crystal & symmetry & case & theory & mean radial shift ⟨Δr⟩ of the defect's first neighbours (negative if inward) [Å] & max. displacement of host atoms [Å] \\
\hline
Cu1 In1 Se3 Sr1 & P2$_{1}$/m & neutral missing Cu atom, periodic cell with 24 atoms & r2SCAN & -0.017 & 0.168 \\
Ba2 Ir1 Mn1 O6 & Fm$\bar{3}$m & neutral missing Ir atom, periodic cell with 40 atoms & r2SCAN & 0.255 & 0.255 \\
Ba1 O4 Si1 Sr1 & P2$_{1}$/m & neutral missing Ba atom, periodic cell with 28 atoms & r2SCAN & 0.126 & 0.294 \\
Ag1 Hf1 S4 Y1 & Imma & neutral antisite Ag on the Y sublattice, periodic cell with 28 atoms & r2SCAN & -0.076 & 0.193 \\